First-principles data

TiMoSe4 (space group Cmm2) was studied in rev-vdW-DF2, where its density of electronic states g(E) within roughly 0.2 eV on either side of the Fermi level equals 0.684 states/eV per atom.

Within DFT-LDA, Zr2AgNi3In2 (space group P-4m2) (+3% uniaxial strain along [001]) is found to have a density of electronic states g(E) within roughly 0.2 eV on either side of the Fermi level of 0.684 states/eV per atom.

Within WC, AgAu (space group Pm-3m) is found to have a density of electronic states g(E) within roughly 0.2 eV on either side of the Fermi level of 0.268 states/eV per atom and an average band velocity magnitude at EF of 13.75 10⁵ m/s.

Within r2SCAN meta-GGA, Ni4HfMg (space group F-43m) (biaxially strained by -2.4% in the (001) plane) is found to have a density of electronic states g(E) within roughly 0.2 eV on either side of the Fermi level of 0.634 states/eV per atom, an energy difference ΔE with respect to the unstrained lattice of 12.05 meV atom⁻¹ and an average in-plane stress (tensile positive) of -6.391 GPa.

Within WC, CuAl6 (space group I4/mmm) (-2.25% biaxial strain in the (001) plane, other dimensions held) is found to have a density of electronic states g(E) within roughly 0.2 eV on either side of the Fermi level of 0.352 states/eV per atom.

InNi2Pd (space group P4/mmm) was studied in PBEsol+SOC, where its density of electronic states g(E) within roughly 0.2 eV on either side of the Fermi level equals 1.023 states/eV per atom, its highest spin moment of any atom equals 0.271 μB and its largest absolute orbital contribution to an atom's magnetic moment equals 0.026 μB.

Within DFT (PBEsol), KCu4S3 (space group P4/mmm) (+2% biaxial strain in the (001) plane) is found to have a density of electronic states g(E) within roughly 0.2 eV on either side of the Fermi level of 0.483 states/eV per atom, an energy difference ΔE with respect to the unstrained lattice of 2.962 meV atom⁻¹ and an average in-plane stress (tensile positive) of 1.389 GPa.

Within r2SCAN+SOC, Al2Cu2AgRh3 (space group Pmmm) is found to have a density of electronic states g(E) within roughly 0.2 eV on either side of the Fermi level of 0.349 states/eV per atom.

rutile TaO2 (space group P42/mnm) (+0.75% uniaxial strain along [100]) was studied in LAK, where its density of electronic states g(E) within roughly 0.2 eV on either side of the Fermi level equals 0.343 states/eV per atom.

Within DFT (PBEsol), Co4Ge (space group C2/c) is found to have a density of electronic states g(E) within roughly 0.2 eV on either side of the Fermi level of 0.950 states/eV per atom, a spin polarisation of the electronic states near the Fermi level of -42.07 % and a highest spin moment of any atom of 1.446 μB.

Within revTPSS, white tin (tin) ([110]–[001] shear strain: +4.5%) is found to have a density of electronic states g(E) within roughly 0.2 eV on either side of the Fermi level of 0.463 states/eV per atom, an average band velocity magnitude at EF of 12.93 10⁵ m/s, an energy difference ΔE with respect to the unstrained lattice of 3.328 meV atom⁻¹ and a shear stress σs of 0.924 GPa.

Within r2SCAN meta-GGA, NbMn2Ga (space group Fm-3m) is found to have a density of electronic states g(E) within roughly 0.2 eV on either side of the Fermi level of 0.587 states/eV per atom, an average band velocity magnitude at EF of 4.147 10⁵ m/s, a spin polarisation of the electronic states near the Fermi level of 1.19 %, a shear modulus (VRH average) of 57.23 GPa, a Hill-averaged Young's modulus of 146.9 GPa and a C11 of 148.5 GPa.

Within DFT (PBEsol), Mn2CuSi (space group F-43m) (remark: doubtful) is found to have a density of electronic states g(E) within roughly 0.2 eV on either side of the Fermi level of 0.651 states/eV per atom, an average band velocity magnitude at EF of 1.980 10⁵ m/s, a spin polarisation of the electronic states near the Fermi level of 88.23 % and a highest spin moment of any atom of 2.284 μB.

Nb4TiC4 (space group I4/m) (uniaxial [110] strain of +1%) was studied in DFT (PBEsol), where its density of electronic states g(E) within roughly 0.2 eV on either side of the Fermi level equals 0.493 states/eV per atom, its energy difference ΔE with respect to the unstrained lattice equals 1.496 meV atom⁻¹ and its uniaxial stress (tension positive) equals 3.955 GPa.

Pd6TiSc (space group P4/mmm) (biaxially strained by +1% in the (001) plane) was studied in DFT (PBEsol) (remark: doubtful), where its density of electronic states g(E) within roughly 0.2 eV on either side of the Fermi level equals 0.517 states/eV per atom.

Pd8CuAg (space group P4/m) was studied in HSE06 hybrid DFT, where its density of electronic states g(E) within roughly 0.2 eV on either side of the Fermi level equals 0.900 states/eV per atom.